cubic Ba2ZrSnO6 (Fm-3m, no. 225), pressure: 6 GPa / PET-MAD-S 1.6+D3(BJ) (machine-learned potential) / mean lattice thermal conductivity at 300 K: 11.90 W/(m K) / mean lattice thermal conductivity at 300 K with a single isotope of each element: 12.09 W/(m K)
monoclinic BaSrMo2O8 (Pm, no. 6) / PET-OMAD-S (machine-learned potential) / shear modulus (Hill average): 15.29 GPa / Young's modulus (Hill average): 40.99 GPa / highest zone-centre vibration of the computed cell: 901.0 cm⁻¹ / energy of mixing from BaMoO4 and SrMoO4 in the P21/m structure: 11.37 meV/atom / Poisson's ratio (Hill average): 0.341 / longitudinal speed of sound in a polycrystal: 3.685 km/s
tetragonal TiTaCu (P4/nmm, no. 129), pressure: 9 GPa / r²SCAN+SOC / volume: 15 Å³/atom
NaGeSb (P63mc) / PET-OMat-S (machine-learned potential) / elastic constant C44: 9.53 GPa / Poisson's ratio (Hill average): 0.269 / longitudinal speed of sound in a polycrystal: 3.369 km/s / transverse speed of sound in a polycrystal: 1.895 km/s / elastic Debye temperature: 205.3 K
tetragonal CdZnSi2As4 (I-4, no. 82), biaxial ε∥ = +1%, (100) plane / PET-MAD-S 1.6 (machine-learned potential) (remark: without LO-TO splitting) / highest zone-center phonon: 380 cm-1
monoclinic MgY2F8 (C2/m, no. 12), uniaxial strain ε = +3% along [010] / GGA-PBEsol / energy relative to the unstrained cell: 6.242 meV/atom / uniaxial stress, positive in tension: 5.128 GPa
MgCu2SiS4 (Pmn21), +0.5% biaxial strain in the (001) plane / r²SCAN / energy relative to the unstrained cell: 0.424 meV/atom / mean in-plane stress, positive in tension: 0.728 GPa
cubic MgScIrNi (F-43m, no. 216) / GGA-PBEsol / volume: 15 Å³/atom